Simulation summary

1. cubic Al12W (space group Im-3), neutral Al self-interstitial, 26-site supercell: DFT-PBE maximum host-atom displacement 0.609 Å
2. In2GaAlO6 (space group R3), neutral O vacancy (next to 1 Al and 1 Ga), 40-atom cell: DFT-PBEsol maximum host-atom displacement 0.241 Å
3. HfSiSe (space group Pmmn), neutral Se interstitial, under -1% of biaxial strain in the (100) plane, 24-atom cell: DFT-PBEsol maximum host-atom displacement 1.969 Å
4. monoclinic Hg3Cd2ZnS3Te3 (space group Cm), neutral Ar at an interstitial site, 36-site supercell: DFT-r2SCAN maximum host-atom displacement 1.116 Å